thorium rhenium chloride ThReCl (space group P-3m1)
functional: r²SCAN+rVV10
distance between nearest rhenium atoms: 2.48 Å
shortest Th–Cl distance: 3.00 Å